Simulation summary

formula  symmetry  system  functional  result
PdGa5  I4/mcm  Pb substituting for Ga (2-fold site), 1 in 20  r²SCAN  substitution energy 1.36 eV
Ti2NbVO8  P1  -  HSE  net magnetic moment 0.17 μB per atom
SSeZn$_2$  P3m1  (11$\bar{2}$0) surface, film thickness 7.8 Å  LDA  electron affinity 3.88 eV
C$_7$Hf$_6$Zr  R$\bar{3}$m  -  GGA-PBE  formation energy -1.00 eV per atom